| crystal | symmetry | case | method | remark | result |
|---|---|---|---|---|---|
| magnesium aluminium oxide spinel | Fd$\bar{3}$m | Ru$_{i}$ defect | r2SCAN meta-GGA | the guest may have taken a host atom's site | Bader charge on Ru for defect charge state q = +4 1.85 e |
| indium aluminum phosphide (InAlP$_{2}$) | P$\bar{4}$m2 | Ru$_{In}$ defect | r2SCAN meta-GGA | this charge state isn't settled | Bader charge on Ru for defect charge state q = -1 0.19 e; Bader charge on Ru for defect charge state q = -2 0.14 e |
| Zn$_{4}$SeS$_{3}$ | P$\bar{4}$3m | Ru$_{Zn}$ defect, chemically ordered alloy | r2SCAN meta-GGA | - | Bader charge on Ru for defect charge state q = +2 0.79 e; Bader charge on Ru for defect charge state q = +1 0.73 e; Bader charge on Ru for defect charge state q = -1 0.46 e |
| indium aluminum arsenide (InAl$_{3}$As$_{4}$) | P$\bar{4}$3m | Ru$_{Al}$ defect, chemically ordered alloy | r2SCAN meta-GGA | this charge state isn't settled | Bader charge on Ru for defect charge state q = -1 0.14 e |